We ran r2SCAN+U, with HSE06's ε∞ on Ti2AlO5 (Cmcm) and found that its highest vibration at Γ, with the longitudinal shift is 891 cm⁻¹.
When Mn2InCr3Se8 (R-3m) is calculated with r2SCAN, with HSE06's ε∞, the highest vibration at Γ, with the longitudinal shift is 281 cm⁻¹ and the largest principal refractive index is 2.94.
We ran r2SCAN+rVV10, with HSE06's ε∞ on GdK3I6 (C2) and found that its highest vibration at Γ, with the longitudinal shift is 154 cm⁻¹.
When LaCr3(BO3)4 (lanthanum chromium borate) (R32) is calculated with r2SCAN+U, with HSE06's ε∞, the highest vibration at Γ, with the longitudinal shift is 1451 cm⁻¹.